Interstitial rhenium (Re_i) in diamond cubic Si (charge 0, spin 1/2, about D2 symmetry, nucleus: Si with 4 Si at 2.35 to 2.36 Å, 4.5 Å from the atom with the most spin, mean of 4 alike, the higher in isotropic coupling's size of 2 such) was studied in PBEsol on HSE06 geometries (remark: not a gapped ground state in this method; sensitive to the k-mesh; the isotropic part lacks core polarization), where its A_iso(²⁹Si) equals -17.1 MHz and its axial component b of the ²⁹Si hyperfine tensor (A∥ = a + 2b) equals -0.36 MHz.